Computed values

Task: estimate the r2SCAN with semicore states result for an O atom (bonded to 1 In, 1 Ga and 1 Zn at 1.84 to 2.10 Å) in amorphous InGaZnO4 (a-InGaZnO4) (defect-free, quenched sample 6) (remark: such values missed their lab check; a learned potential made the glass; the sign means little, as η is near 1).
Answer: C_Q(¹⁷O) -5.42 MHz

Q: What does detailed balance with unit sticking on rev-vdW-DF2 give for O2* on Ni/Si-terminated NiSi(111) (remark: this method missed its lab check on binding energies)?
A: The log10 k_des (s⁻¹) at 200 °C is -16.6, the log10 k_des (s⁻¹) at 300 °C is -10.8 and the log10 k_des (s⁻¹) at 400 °C is -6.8.

Task: estimate the transition-state theory on rev-vdW-DF2//r2SCAN+rVV10 result for (1,3-cyclohexadiene)(p-cymene)ruthenium adsorbed on a full inhibitor layer of bis(dimethylamino)dimethylsilane (bound by SiMe2(NMe2)2 + H* → SiC4H12N* + C2H7N; 0.7 per nm²) on methylated amorphous SiO2 (a model of SiOCH), with 2.8 Si-CH3 and 1.4 OH per nm² (1.45 nm² cell, gas at 10 Pa) (remark: not checked against measurements; one patch of a glass that a learned potential made; the slab may have a lower form; with estimated vibrations).
Answer: log10 of the equilibrium site occupancy (fraction of sites) by the intact molecule at 250 °C, neglecting reactions -8.5

Q: What does DD-r2SCAN give for the F_O-F_i complex in bixbyite In2O3 (in its lowest form at each charge) (remark: not checked against measurements)?
A: The charge-state transition level (1+/0) referenced to the VBM is 0.87 eV, the pressure coefficient of the (+1/0) transition level relative to the valence band maximum is -11 meV/GPa and the pressure derivative of the (+1/0) level depth below the conduction-band minimum is 46 meV/GPa.

Task: estimate the PBEsol result for Mg-Nb co-doped wurtzite GaN with 8.33% Mg and 4.17% Nb on the cation sites (stress-free, one quasi-random Ga42Mg4Nb2N48 cell, single domain) (remark: not checked against measurements).
Answer: stiffness matrix element C11 314 GPa, stiffness matrix element C12 124 GPa, stiffness matrix element C13 97 GPa, stiffness matrix element C33 333 GPa and stiffness matrix element C44 83 GPa

Q: What does ωB97M-V without VV10//ωB97X-D3(BJ) give for gaseous Ga(OEt) (name: ethoxogallium)?
A: The magnitude of the dipole moment is 1.01 D.

Q: What does DD-r2SCAN give for the F_O-V_Si complex in zircon-type HfSiO4 (in its lowest form at each charge) (remark: not checked against measurements)?
A: The lowest diagonal component of the elastic dipole tensor in its principal axes, for charge state -3 and a Fermi level at the valence band edge (positive if it swells the crystal) is 11.3 eV, the median eigenvalue of P_ij for q = -3 and E_F = E_v (positive = lattice expansion) is 13.2 eV and the highest elastic dipole principal value for the defect with charge -3, Fermi level at the top of the valence band (expansion positive) is 20.7 eV.

Q: What does RPBE give for the Rh-Rh contact between fcc (111) faces with interfacial S at 12.4 at/nm² (listed from the bottom up, close-packed rows parallel, the two leads twinned) (remark: the same calculation in r2SCAN missed its lab check; an idealized interface; the parted faces rebuild; a small or negative work is unsure; a lower structure may exist)?
A: The work of separation at the weakest cut is 0.08 J/m^2.

Task: estimate the a collision-limit estimate on PBE0-D3(BJ) result for the gas-phase reaction Ca(OAc)2 → Ca(OAc) + OAc (remark: not checked against measurements).
Answer: common logarithm of an upper bound on the high-pressure-limit rate constant in s⁻¹ at 200 °C -38.9, common logarithm of an upper bound on the high-pressure-limit rate constant in s⁻¹ at 300 °C -28.7 and common logarithm of an upper bound on the high-pressure-limit rate constant in s⁻¹ at 400 °C -21.5

Q: What does rev-vdW-DF2 give for Mo adatom on bare TiN(111), Ti-terminated (remark: the same calculation in r2SCAN+rVV10 missed its lab check on metal adatoms; the program warned about an electronic state)?
A: The energy change on adsorbing an isolated atom on the surface (negative if bound) is -4.927 eV.

Task: estimate the PBE0-D3(BJ)//ωB97X-D3(BJ) result for Cl⁺ fragment ion production via e⁻ + GeCl(OH)3 → Ge(OH)3 + Cl⁺ + 2e⁻ in the gas phase (remark: not checked against measurements).
Answer: thermochemical threshold E_th(0 K) 17.03 eV

Task: estimate the CCSD(T)//PBE0-D3(BJ) result for the gas-phase reaction SnMe3(NiPr2) → SnMe3(NHiPr) + propene (remark: not checked against measurements).
Answer: ΔH^‡(298 K), single step 250.3 kJ mol⁻¹

Task: estimate the B2GP-PLYP-D3(BJ)//ωB97X-D3(BJ) result for the gas-phase ion-pair formation e⁻ + CF3CHFCHF2 → CHF2CHF⁻ (as loosely held pieces) + CF3⁺ + e⁻ (parent molecule: 1,1,1,2,3,3-hexafluoropropane) (remark: not checked against measurements).
Answer: thermochemical threshold E_th(0 K) 11.09 eV

Task: estimate the scalar-relativistic Hartree-Fock result for a pair of neutral S and Kr atoms in vacuum (lowest electronic state found, classical scattering by the repulsive part of the potential, by centre-of-mass energy) (remark: not checked against measurements).
Answer: σ_m at 100 eV 4.03 Å², σ_m at 300 eV 2.34 Å², σ_m at 1000 eV 1.11 Å² and σ_m at 3000 eV 0.525 Å²

Q: What does RPBE on rescaled rev-vdW-DF2 geometries give for Hf in place of one Ru atom 3.0 Å below the Ru(10-10) surface (remark: the same calculation in rev-vdW-DF2 missed its lab check on pure metals)?
A: The substitution energy E_sub (Hf on the Ru site, elemental solid reference states) is -0.88 eV and the segregation energy ΔE_seg referenced to a like site 4.6 Å beneath the surface (negative values favour this site) is -0.22 eV.

Task: estimate the r2SCAN result for Cu at the Σ17 (530)[001] symmetric tilt grain boundary in bcc Mo (substituting for Mo 0.5 Å from the boundary plane, one solute atom per 0.87 nm²) (remark: this method missed its lab check).
Answer: E_seg vs. substitutional solute in bulk Mo (E_seg < 0: segregation favored) -0.93 eV

Q: What does r2SCAN+rVV10 give for one HF molecule in sp²-bonded amorphous BN (at one cell's bottleneck, in a ring of 9 B and 9 N atoms, centred 2.15 Å from the nearest atom of the undisturbed glass, closest contact H to N 1.45 Å) (remark: not checked against measurements; the glass is a bond-switching model; for the intact gas, which may also react with the glass)?
A: The bottleneck energy of the easiest permeation path through the glass, relative to the permeant in vacuum is 0.06 eV, the overall diffusion barrier along the optimal minimum-energy path (MEP) through the glass, referenced to the lowest-energy site is 0.72 eV and the change in the permeation barrier due to zero-point motion is 0.07 eV.

Q: What does DD-PBE0 on HSE06 geometries give for the H_i-H_i complex in rutile (TiO2) (charge 0, spin 1, about C1 symmetry, nucleus: Ti with 6 O at 1.99 to 2.04 Å, 5.46 Å from the atom with the most spin)?
A: The local spin population from Voronoi analysis is 0.583 electrons.

Task: estimate the transition-state theory on r2SCAN+rVV10 result for the reaction Ru(EtCp)2 → C14H17Ru* + H* (by C-H scission, and then H2O leaves to the gas; Ru(EtCp)2 = bis(ethylcyclopentadienyl)ruthenium) at a full inhibitor layer of acetic acid (bound by AcOH + OH* → C2H3O2* + H2O; 5.6 per nm²), less one molecule per cell, on Cu2O(100) model of the Cu native oxide, with 5.6 bridging OH sites per nm² (1.43 nm² cell, gas at 10 Pa) (remark: not checked against measurements; with estimated vibrations).
Answer: Arrhenius activation energy of the reaction from the adsorbed state at 250 °C 1.40 eV, log10(A / s⁻¹) for the reaction from the adsorbed state at 250 °C 12.8, log10 of the first-order rate constant for reaction of the adsorbed species, in s⁻¹, at 250 °C -0.7, log10 k_r (reverse reaction, k_r in s⁻¹) at 250 °C 8.9, E_a,des of the gaseous product at 250 °C (Arrhenius) 0.82 eV and log10 of the attempt frequency for desorption of the volatile product in s⁻¹ at 250 °C 16.5

Q: What does PBEsol on rescaled r2SCAN geometries give for the bound N–vacancy pair, with the vacancy on the Ru site, in cubic RuAl (Pm-3m) (N next to 2 Al and 3 Ru) (remark: not checked against measurements)?
A: The binding energy of interstitial nitrogen to the vacancy excluding ZPE (positive for attraction) is 0.30 eV and the vacancy trap binding energy for the nitrogen interstitial (attraction positive, r2SCAN ZPVE included) is 0.30 eV.

Task: estimate the PBEsol result for Al randomly substituted for Ni in cubic NiAl (Pm-3m) (6.1 per 100 lattice sites, or 12% of the Ni sites).
Answer: d_min(Ni–Ni) 2.75 Å, smallest separation between any nickel atom and its nearest aluminum neighbour 2.34 Å and d_min(Al–Al) 2.53 Å

Q: What does LAK on r2SCAN geometries give for an O atom (bonded to 1 In, 1 Ga and 2 Zn; 3.24 Å from the defect) at interstitial H (charge -1; as a hydroxyl; nearest metals Zn at 2.3 Å, Ga at 2.5 Å, Ga at 2.5 Å, Zn at 2.6 Å and Zn at 2.8 Å) in amorphous In-Ga-Zn-O (In:Ga:Zn = 2:1:2) (remark: such values missed their lab check; a learned potential made the glass; metals trap two of the electrons, and in HSE06 such forms are almost never as stable as charge +1)?
A: The C_Q(¹⁷O) is 1.45 MHz.

Q: What does PBE0-D3(BJ)//ωB97X-D3(BJ) give for gaseous InMe(NiPr2) (name: (diisopropylamido)(methyl)indium) (remark: not checked against measurements)?
A: The VIE is 6.70 eV, the adiabatic ionisation potential (AIP) is 5.49 eV, the vertical electron affinity is 0.91 eV, the adiabatic electron affinity EA_ad is 1.50 eV and the anion vertical electron detachment energy (VEDE) is 1.74 eV.

Task: estimate the ωB97M-V/SMD//B3LYP-D4 with 12 explicit outer waters result for N2H4 in aqueous solution (singlet; ligand, in any protonation state: hydrazine).
Answer: average total charge on the outer waters (IAO analysis) -0.21 e